a NiAs-type CuSn(10-10) slab (10.7 Å film) was studied in PBEsol (remark: doubtful), where its density of states within about 0.2 eV of the Fermi level equals 0.436 states/eV per atom.
A (110)-oriented slab of molybdenum (about 9 Å thick, with W for the outermost Mo) was studied in PBEsol, where its density of states within about 0.2 eV of the Fermi level equals 0.775 states/eV per atom.
Within PBE+D3(BJ), titanium vanadium sulfide (TiVS4) in P2/m, #10 is found to have a density of states within about 0.2 eV of the Fermi level of 0.567 states/eV per atom.
Within rev-vdW-DF2, the (001) facet of MgPt2Al intermetallic in P21, #4 (10.0 Å film) (remark: doubtful) is found to have a density of states within about 0.2 eV of the Fermi level of 0.406 states/eV per atom.
Within PBEsol, Li5Mg intermetallic in P-62m, #189 is found to have a density of states within about 0.2 eV of the Fermi level of 0.468 states/eV per atom.
Within PBEsol, copper zinc oxide (CuZnO2) in Pmma, #51 is found to have a density of states within about 0.2 eV of the Fermi level of 0.352 states/eV per atom.
a SnSi2CGe2(100) slab in I-4m2, #119 (3.7 Å film) was studied in PBEsol (remark: doubtful), where its density of states within about 0.2 eV of the Fermi level equals 0.100 states/eV per atom.
Within LDA, an aluminium(311) slab in Fm-3m, #225 (10.9 Å film) is found to have a density of states within about 0.2 eV of the Fermi level of 0.440 states/eV per atom.